First-principles data

- hydroxylated ($\bar{1}$11) facet of m-HfO$_2$ bearing 2.3 terminal and 2.3 bridging OH groups plus 2.3 adsorbed H$_2$O per nm², surface Hf atom (bonded to 6 O, and to F of the adsorbate; 1.9 Å below the adsorbate-free surface's top heavy atom; one of 2 alike) beside reacted NF3 (split into FNO (with O from the slab, with no bond to the surface) and 2 × F (on Hf)), surface concentration Γ = 0.76 nm⁻²: r2SCAN ΔSCF on r2SCAN+rVV10 geometries (remark: its lab check passed, but had no case like this; other products may be lower; less sure for a transition metal in a compound) Hf 4f7/2 core-level shift with respect to the substrate line 0.13 eV, Hf 4f7/2 initial-state shift vs. the substrate line -0.14 eV, final-state term of ΔE$_B$(Hf 4f7/2) relative to the substrate peak 0.27 eV